{"formula": "Zr4SrN6", "sg": "No. 63", "xc": "r2SCAN", "magnetic moment per atom [Bohr magnetons per atom]": 0.00}
{"formula": "InCdBr3", "sg": "No. 62", "xc": "r2SCAN", "magnetic moment per atom [Bohr magnetons per atom]": 0.00}
{"formula": "ZnMn2MgRb2As4", "sg": "No. 21", "xc": "r2SCAN", "magnetic moment per atom [Bohr magnetons per atom]": 0.80}
{"formula": "AgTa3", "sg": "No. 12", "xc": "r2SCAN", "magnetic moment per atom [Bohr magnetons per atom]": 0.00}
{"formula": "Pd4Fe2Cr", "sg": "No. 12", "xc": "r2SCAN", "remark": "the magnetic order is undecided", "magnetic moment per atom [Bohr magnetons per atom]": 0.54}
{"formula": "Ba2SiSe2S2", "sg": "P21/m", "xc": "r2SCAN+rVV10", "magnetic moment per atom [Bohr magnetons per atom]": 0.00}
{"formula": "K8OSe3", "sg": "No. 139", "xc": "SCAN", "magnetic moment per atom [Bohr magnetons per atom]": 0.00}
{"formula": "Na6Si2H5S4F", "sg": "C2", "xc": "HSE06", "magnetic moment per atom [Bohr magnetons per atom]": 0.00}
{"formula": "Ni5AlPb2", "sg": "I4/mmm", "xc": "r2SCAN", "remark": "the magnetic order is undecided", "magnetic moment per atom [Bohr magnetons per atom]": 0.00}
{"formula": "Mo4Cu2O13", "sg": "No. 13", "xc": "r2SCAN", "magnetic moment per atom [Bohr magnetons per atom]": 0.00}
{"formula": "CoCrO4", "sg": "Cmcm", "xc": "r2SCAN+U", "magnetic moment per atom [Bohr magnetons per atom]": 0.00}
{"formula": "Rh9Ca3K2P7", "sg": "No. 174", "xc": "r2SCAN+rVV10", "magnetic moment per atom [Bohr magnetons per atom]": 0.00}
{"formula": "NaSi13C12H9", "sg": "No. 1", "xc": "r2SCAN", "magnetic moment per atom [Bohr magnetons per atom]": 0.00}
{"formula": "InBiS2", "sg": "No. 11", "xc": "r2SCAN+rVV10", "magnetic moment per atom [Bohr magnetons per atom]": 0.00}
{"formula": "NiCa2Cl2", "sg": "No. 164", "xc": "r2SCAN+rVV10", "magnetic moment per atom [Bohr magnetons per atom]": 0.00}
{"formula": "PbPt24Ni6Er", "sg": "No. 123", "xc": "r2SCAN", "remark": "4f moments left out; the magnetic order is undecided", "magnetic moment per atom [Bohr magnetons per atom]": 0.35}